Simulation summary

We ran r2SCAN+rVV10 on the reaction Si-N + H2 → Si-H + H-N of one molecule with one Si-N bond in non-crystalline SiOCN with 11 atom % H (represented by Si$_{40}$O$_{40}$N$_{18}$C$_{10}$H$_{14}$) (for one 1.77 Å bond taken as typical, with N (3-fold coordinated by Si, at 107° and 122° to the bond) displaced from the attacked Si (coordinated to 1 O, 2 N and 1 C)) (remark: the glass is a bond-switching model; the attacked bond doesn't fully break) and found that its zero-point correction to the transition-state energy (relative to the free gas and the empty glass) is 0.15 eV and its zero-point correction to the reaction energy (from the free gas and the empty glass) is 0.30 eV.
When diffusion of interstitial arsenic in magnesium oxide (MgO) (path: the lowest for long-range travel, charge +3) is calculated with DFT-PBEsol (remark: not checked against measurements), the lowest principal value of the saddle's elastic dipole less the ground state's orientation average (positive if it expands the crystal) is -8.3 eV, the middle principal value of the saddle's elastic dipole less the ground state's orientation average (positive if it expands the crystal) is 7.4 eV and the highest principal value of the saddle's elastic dipole less the ground state's orientation average (positive if it expands the crystal) is 13.2 eV.
We ran HSE06-D3(BJ)//r2SCAN+rVV10 on MoCl5 adsorbed on a full inhibitor layer of (dimethylamino)dimethyl(octyl)silane (bound by SiMe2(nOct)(NMe2) + H* → SiC10H23* + C2H7N; 2.7 per nm²), less one molecule per cell, on amorphous Al2O3 with 7.2 OH per nm² (1.11 nm² cell) (remark: not checked against measurements; energies may be too low, as the slab itself rearranged; it binds more strongly between the inhibitors; one patch of a glass that a learned potential made; the slab has a lower form) and found that its molecular adsorption energy (negative if bound) is -1.00 eV.
When L12 ZrRh$_3$ (monocrystalline with (110) top facet, current flow in the plane of that facet and normal to [001], zero surface specularity) is calculated with r2SCAN + a Boltzmann size-effect model (remark: not checked against measurements; its bulk resistivity comes from a calculation that missed its lab check), the thin-film resistivity at 295 K (5 nm thick) is 20.2 μΩ cm, the thin-film resistivity at 295 K (10 nm thick) is 16.1 μΩ cm and the thin-film resistivity at 295 K (20 nm thick) is 13.8 μΩ cm.